Sr2MgCu4Ge3 (space group P-4m2) | r²SCAN | imaginary part of the dielectric constant due to interband transitions at 3 eV: 9.1 | imaginary part of the dielectric constant due to interband transitions at 5 eV: 6.1